silicon, substitutional Ni, charge -2, spin 1, about C3v symmetry, nucleus: Ni with 4 Si at 2.25 to 2.26 Å, part of the defect and with the most spin
functional: PBEsol on HSE06 geometries
net unpaired spin inside the atomic Voronoi polyhedron: 0.624 electrons